Computed values

CuBSeS in Cc by r²SCANh -> cell volume per atom 15.4 Å³/atom
MgZnGeSeBrCl3 in P3m1 by HSEsol -> E_f -1.23 eV/atom
Li6TaSb17O48 in C2/m by DFT-HSE06 -> net magnetization 0.00 μ_B/atom
Al₇Sb₅Te₃ in R3m by DFT-HSE06 -> calculated minimum vertical gap between the valence and conduction bands 1.61 eV
ZnBe3Te4 in P-4m2 by DFT-r2SCAN -> bulk modulus B_0 57 GPa
Y₃NaN₃ in P4/mmm by DFT-r2SCAN -> E_f -1.49 eV/atom
AgBa₂AsS in P6₃/mmc by DFT-HSE06 -> calculated band gap 1.00 eV
Na2Sc2SnS6 in C2/m by DFT-r2SCAN -> rigidity modulus 28 GPa, Young's modulus E 69 GPa
(110) AlPtNb surface in F4̄3m by DFT-r2SCAN -> electron work function 4.17 eV
TlRhO2(OH)2 in P21 by r²SCAN+rVV10 -> net magnetization 0.00 μ_B/atom
RhLi₄H₅ in I4/m by r²SCAN+rVV10 -> rigidity modulus 40 GPa, Young's modulus E 95 GPa
RuHfTe in F4̄3m by DFT-HSE06 -> calculated band gap 0.75 eV
Nb₉Ta₃Ga₂Sc₉CoO₄₈ in P1 by DFT-r2SCAN (remark: the magnetic order is undecided) -> maximum local magnetic moment 2.92 μ_B
MgLi₂SiTe₄ in I4̄2m by r²SCAN+rVV10 -> E_f -0.72 eV/atom
Mg₃ScAsO₁₆S₃ in P4̄m2 by DFT-r2SCAN -> ρ 3.58 g/cc, ΔE vs. competing phases 62 meV/atom, E_coh per atom 4.91 eV/atom
(100) Bi₈Ge₃O₁₈ surface in Cc by DFT-r2SCAN -> surface energy per unit area 0.40 J/m^2
(001) CuNi₂Ti surface in I4/mmm, no spin by DFT-r2SCAN -> surface energy per unit area 2.54 J/m^2
C40 TaGe₂ in P6₄22 by DFT-r2SCAN -> surface energy weighted by Wulff facet area fractions 1.49 J/m^2, relative area of the most exposed facet family in the Wulff construction 50 %, flatness of the Wulff polyhedron 1, elongation of the Wulff polyhedron 1.14, equilibrium morphology sphericity 0.95, formation energy at a particle size of 5 nm -0.010 eV/atom
Sc₁₂Bi₁₁SbO₃₆ in P1 by DFT-r2SCAN -> E_f -2.55 eV/atom
Nb₂O₅ in I4/m by DFT-r2SCAN -> ρ 3.91 g/cc, E_coh per atom 6.67 eV/atom [lab value: Nb2O5 (phase not stated): density = 4.55 g/cm³, cohesive energy = 6.79 eV per atom]
WAlGe in Fdd2 by DFT-r2SCAN (remark: with spin-orbit coupling) -> ΔE vs. competing phases 45 meV/atom
ordered W₀.₅Mo₀.₅Te₂ in Pmma by DFT-HSE06 -> calculated band gap 1.09 eV
Fe12B4As3 in P42/mmc by DFT-r2SCAN -> bulk modulus B_0 146 GPa
double perovskite MgCa₂TeO₆ by DFT-HSE06 -> net magnetization 0.00 μ_B/atom